Computed values

According to r²SCAN ΔSCF on r²SCAN+rVV10 geometries, a Cl atom (bonded to Nb; accepting an H bond from O; one of 5 alike) of intact adsorbed NbCl5 on α-Al₂O₃ (0001) (hydroxylated, bridging OH: 15.3 nm⁻²) (coverage 0.73 per nm²) (remark: its lab check passed, but had no case like this; a bond of the surface opens) has a BE(Cl 2p3/2) relative to E_vac of the surface prior to adsorption (single-line experimental calibration) of 203.10 eV.

At the r²SCAN ΔSCF on r²SCAN+rVV10 geometries level, a Cl atom (bonded to Sn; accepting an H bond from O; one of 2 alike) of intact adsorbed SnCl2 on hydroxylated α-cristobalite SiO₂(101) (single silanols, 4.9 OH/nm²) (coverage 0.61 per nm²) (remark: its lab check passed, but had no case like this) shows a BE(Cl 2p3/2) relative to E_vac of the surface prior to adsorption (single-line experimental calibration) of 204.38 eV.